Computed values

crystal  case  functional  remark  infrared intensity (per cell, field normal to the surface) [km/mol]
pristine Ru(0001)  band of the bend of SiH bonded to three Ru (mixed with the antisymmetric stretch of H bonded to Ru and Si; symmetric stretch of H bonded to Ru and Si; the highest in wavenumber of 3 such; one mode per cell) at the reacting site before the step Cl* + SiH3* → SiH3Cl (earlier: SiH3Cl dissociates at its bond to Cl), A<sub>cell</sub> = 1.0 nm²  r²SCAN+rVV10  not checked against measurements  2.6
a-InGaZnO<sub>4</sub> with 6.9 surface OH sites per nm²  band of the bend of OH bonded to In and Zn (the higher in wavenumber of 2 such; one mode per cell) at the reacting site after the step O-H* + O-AlMe2* → (O)2AlMe* + CH4 (earlier: AlMe3 monomer binds at O-H and loses Me as CH4), A<sub>cell</sub> = 1.2 nm²  rev-vdW-DF2  not checked against measurements; one small patch, and a learned potential made the glass; the product may have lower forms  1.5
Si<sub>0.5</sub>Ge<sub>0.5</sub>(100) decorated with OH on each dimer's Si atom and H on its Ge atom, zigzag along the row  band of the Si-O stretch of O bonded to Mo and Si (mixed with the Mo-O stretch of O bonded to Mo and Si; bend of GeH bonded to three Si; one mode per cell) at the reacting site after the step O-H* + MoO2Cl2 → O-MoO2Cl* + HCl, A<sub>cell</sub> = 1.2 nm²  r²SCAN+rVV10  not checked against measurements; one random arrangement of the alloy; the product may have lower forms  0.0
otherwise hydrogen-covered silicon (110) face  band of the scissor of SiH2 bonded to Ge and Si (one mode per cell) at the reacting site after the step Si2H6(g) → Si2H5* + H* (at two bonded surface atoms (bare Si and bare Ge)), A<sub>cell</sub> = 1.3 nm²  GGA-PBEsol  not checked against measurements; the product may have lower forms  6.2